Calculated properties

1. MgCdHgSe₃ in Cm: DFT (PBEsol) (remark: doubtful) static dielectric constant ε0 12.8
2. CsLaSe₂O₈ in P3̄m1: DFT (PBEsol) static dielectric constant ε0 8.3
3. Ca2MgS3 in P-3m1: DFT (PBEsol) static dielectric constant ε0 12.8
4. Li₂InGaSe₄ in I4̄, at p = 1.5 GPa: DFT (PBEsol) static dielectric constant ε0 8.8
5. Be₂SnSiP₄ in I4̄, (001) in-plane biaxial strain of +3%: DFT (PBEsol) (remark: doubtful) static dielectric constant ε0 12.5
6. InGa₄As₅ in I4̄m2, at the lattice parameters of InGa₄P₅: DFT (PBEsol) (remark: doubtful) static dielectric constant ε0 13.9
7. SrZnCdF₆ in P312: DFT (r2SCAN) static dielectric constant ε0 8.2
8. LiZn₂GaS₄ in I4̄2m, at p = 5 GPa: DFT (PBEsol) static dielectric constant ε0 8.0
9. AgZn2GaS4 in I-42m: DFT (PBEsol) static dielectric constant ε0 9.6
10. Rb₂PdS₂ in Immm: DFT (r2SCAN) static dielectric constant ε0 8.4
11. InSbO3 in R3m: DFT (PBEsol) static dielectric constant ε0 10.1
12. Rb₆OTe₂ in P3̄m1: DFT (PBEsol) static dielectric constant ε0 10.0
13. Sr₂InRh₃O₈ in R3m: DFT (PBEsol) (remark: doubtful) static dielectric constant ε0 11.8
14. NaAg₃ZrSe₄ in P4̄3m: DFT (r2SCAN) static dielectric constant ε0 6.9
15. BaPdO₃ in P6₃mc: PBEsol+U static dielectric constant ε0 15.0
16. ZrMo2O8 in Pmn21, +1.6% biaxial strain in the (001) plane, other dimensions held: DFT (PBEsol) static dielectric constant ε0 12.5